InGaZnO4 (amorphous, quench rate = 3 K/ps), O atom (bonded to 1 In and 3 Zn; 2.66 Å from the defect) at an O vacancy holding one H (charge -1; as H on metal; the missing O was bonded to 1 In, 1 Ga and 1 Zn; nearest metals In at 1.7 Å, Ga at 1.8 Å, Zn at 2.1 Å, Zn at 2.8 Å and Ga at 3.1 Å) by LAK on r²SCAN geometries (remark: such values missed their lab check; a learned potential made the glass; metals trap two of the electrons, and in HSE06 such forms are almost never as stable as charge +1) => C_Q(¹⁷O) -2.69 MHz